La8Ga6AlTl (Fmm2, no. 42) by PET-OMAD-S (machine-learned potential) -> maximum zone-centre phonon frequency ω_max of the modelled cell 252.4 cm-1, ΔE_mix vs. Pmm2 La4Ga3Al and Pmm2 La4Ga3Tl -2.888 meV per atom
PdPt4Te (Cm, no. 8) by PBEsol -> maximum zone-centre phonon frequency ω_max of the modelled cell 189.4 cm-1
Y4Po3Te (Pm-3m, no. 221) by PET-MAD-S 1.6 (machine-learned potential) -> maximum zone-centre phonon frequency ω_max of the modelled cell 146.9 cm-1
Cu3IrIn8 (Pm-3m, no. 221) by HSE06 -> maximum zone-centre phonon frequency ω_max of the modelled cell 171.8 cm-1
Hf3ZrIr4Sn4 (Pm) by SevenNet-l3i5 (machine-learned potential) (remark: doubtful: it relaxed to a cell whose proportions differ from the given one's by over 8%) -> maximum zone-centre phonon frequency ω_max of the modelled cell 217.8 cm-1
Ba4SnGeO8 (Pm, no. 6) by SevenNet-0 (machine-learned potential) -> maximum zone-centre phonon frequency ω_max of the modelled cell 672.6 cm-1, ΔE_mix vs. Ama2 Ba2GeO4 and Ama2 Ba2SnO4 4.777 meV per atom
Lu4SnGeTe2 (I-4, no. 82) by PBEsol -> maximum zone-centre phonon frequency ω_max of the modelled cell 203.2 cm-1
Pb2Sn2SeSTe2 (Pmm2, no. 25) by PBEsol -> maximum zone-centre phonon frequency ω_max of the modelled cell 165.4 cm-1
Ag2In2SO3 (Pm, no. 6) by SevenNet-l3i5 (machine-learned potential) -> maximum zone-centre phonon frequency ω_max of the modelled cell 484.6 cm-1
Ba12Sr10CaMg (C2/m, no. 12) by PET-OMat-S (machine-learned potential) -> maximum zone-centre phonon frequency ω_max of the modelled cell 121.8 cm-1
AgAu3In8 (P422, no. 89) by r2SCAN -> maximum zone-centre phonon frequency ω_max of the modelled cell 151.8 cm-1, ΔE_mix vs. I4/mcm AgIn2 and I4/mcm AuIn2 -4.923 meV per atom
RbKSrCr2O8 (R3m, no. 160) by PET-OMAD-S (machine-learned potential) -> maximum zone-centre phonon frequency ω_max of the modelled cell 954.8 cm-1
GeSSe (Pccm, no. 49) by PET-MAD-S 1.6+D3(BJ) (machine-learned potential) (remark: doubtful: it relaxed to a cell whose proportions differ from the given one's by over 8%) -> maximum zone-centre phonon frequency ω_max of the modelled cell 448.2 cm-1
Ca4Bi4O8ICl3 (Cm, no. 8) by MACE-MPA-0 (machine-learned potential) -> maximum zone-centre phonon frequency ω_max of the modelled cell 549.9 cm-1
Hf6PdSb (Pm-3, no. 200) by PBEsol -> maximum zone-centre phonon frequency ω_max of the modelled cell 217.8 cm-1, Poisson's ratio (Voigt–Reuss–Hill average) 0.304, longitudinal sound speed in the polycrystalline material 3.894 km s⁻¹, transverse sound velocity vt of the polycrystalline aggregate 2.067 km s⁻¹, Debye temperature from elastic constants 253.3 K
PdPt2Pb7 (Fmm2, no. 42) by EAM (force field) -> maximum zone-centre phonon frequency ω_max of the modelled cell 119.9 cm-1
CsRbVF2Br4 (I-4m2) by MACE-MPA-0+D3(BJ) (machine-learned potential) (remark: doubtful: it relaxed to a cell whose proportions differ from the given one's by over 8%) -> maximum zone-centre phonon frequency ω_max of the modelled cell 622.9 cm-1, ΔE_mix vs. I4/mmm Rb2VF2Br4 and I4/mmm Cs2VF2Br4 2.469 meV per atom
TeSePtS6 (Cm, no. 8) by PET-MAD-S 1.6+D3(BJ) (machine-learned potential) -> maximum zone-centre phonon frequency ω_max of the modelled cell 339.5 cm-1
Ga2Si2O7 (C2/m, no. 12) by SevenNet-l3i5 (machine-learned potential) -> maximum zone-centre phonon frequency ω_max of the modelled cell 1191 cm-1
Cs4H2FBr (Pmmm) by LDA -> maximum zone-centre phonon frequency ω_max of the modelled cell 669.9 cm-1
Mn10FeNiCo8 (I4/mmm, no. 139) by MEAM (force field) -> maximum zone-centre phonon frequency ω_max of the modelled cell 263.0 cm-1, ΔE_mix vs. P4/mmm Mn5FeCo4 and P4/mmm Mn5NiCo4 -4.598 meV per atom
La3O8 (P-31m) by MACE-MPA-0 (machine-learned potential) -> maximum zone-centre phonon frequency ω_max of the modelled cell 379.4 cm-1
Sr3Sn2GeF18 (Immm, no. 71) by SevenNet-0 (machine-learned potential) -> maximum zone-centre phonon frequency ω_max of the modelled cell 614.0 cm-1, ΔE_mix vs. Fm-3m SrSnF6 and Fm-3m SrGeF6 2.327 meV per atom
Ag3AuAl2 (Amm2, no. 38) by MACE-MPA-0 (machine-learned potential) -> maximum zone-centre phonon frequency ω_max of the modelled cell 228.4 cm-1, ΔE_mix vs. I4/mmm Au2Al and I4/mmm Ag2Al -16.12 meV per atom